Computed values

DFT-r2SCAN predicts that Pd on Al's site in zinc-blende AlAs (F-43m) has a minimum Pd–As interatomic distance in charge state -2 of 2.46 angstrom and a Pd displacement from the ideal lattice site, charge state -2 of 0.04 angstrom.
DD-RSH-CAM gives interstitial Pd in zinc-blende GaAs (F-43m) (remark: this charge state isn't settled) a minimum Pd–As interatomic distance in charge state +1 of 2.47 angstrom.